First-principles data

Formula; Symmetry; System; expt.; Functional; Remark; γ_surf [J/m²]
Ga2In3 (100); #139; d_slab = 5.1 Å; -; PET-OMat-S (machine-learned potential); -; 0.45
MoP2; C2/m; (100) surface, 3.7 Å film; -; PBEsol; -; 1.68
Cd2HgSSe2; Imm2; (100) surface, 4.3 Å film; -; PBE+D3(BJ); doubtful: it includes the strain energy of another functional's geometry; 0.37
BeO2Zn (110); #122; d_slab = 9.0 Å; -; PBEsol; -; 1.25
MgO2Zn (010); #26; d_slab = 16.8 Å; -; CHGNet 0.3.0 (machine-learned potential); -; 1.13
CHfNZr (11-20); #160; d_slab = 9.7 Å; -; PBEsol; -; 3.39
CoFe2Ni (110); #123; d_slab = 4.1 Å; -; LDA; doubtful: it includes the strain energy of another functional's geometry; 2.69
Al2Ca3GaSb (100); #44; d_slab = 10.8 Å; -; SevenNet-l3i5 (machine-learned potential); -; 0.58
NiSi; Pmmn; (010) surface, 8.2 Å film; -; AM05; -; 2.12
AlN4ScY2 (11-20); #160; d_slab = 6.5 Å; -; PBEsol; -; 1.98
Al2As5Ga2In (11-20); #160; d_slab = 4.0 Å; -; PET-MAD-S 1.6 (machine-learned potential); -; 0.57
rock-salt NbC; Fm-3m; (001) surface, 9.0 Å film; NbC (Fm-3m): mean surface energy 2.35 J/m²; PET-OMAD-S (machine-learned potential); -; 1.44